DFT results

The reaction O-Co(C5H5)* + H2 → O-CoH* + CpH (co-reactant's ligand exchange; following O-H* + CoCp2 → O-Co(C5H5)* + CpH; the grafted Co is bonded to one O and one OH of the surface) on α-cristobalite SiO2(101) with 4.9 single silanols per nm² (1.63 nm² cell) was studied in transition-state theory on HSE06-D3(BJ)//r²SCAN+rVV10 (remark: r2SCAN+rVV10 missed its lab check on barriers; a spin crossing wasn't calculated; its electronic state is in doubt; the products lie above the transition state; the reference surface isn't in its lowest form), where its log10 of the rate of crossing the barrier in s⁻¹ (from the gas at 1 Torr, per free site, 100 °C) equals -7.6, its log10 of the rate of crossing the barrier in s⁻¹ (from the gas at 1 Torr, per free site, 200 °C) equals -5.3, its log10 of the rate of crossing the barrier in s⁻¹ (from the gas at 1 Torr, per free site, 300 °C) equals -3.8 and its log10 of the rate of crossing the barrier in s⁻¹ (from the gas at 1 Torr, per free site, 400 °C) equals -2.8.